First-principles data

crystal, system, functional, remark, "energy relative to the average O site, charge +1 [eV]"
H at an interstitial site in amorphous In-Hf-Zn oxide (In:Hf:Zn = 3:1:2 at. ratio), mean over O sites whose first shell is 3 In + 1 Hf, DFT (r2SCAN), a learned potential made the glass; not checked against measurements, 0.21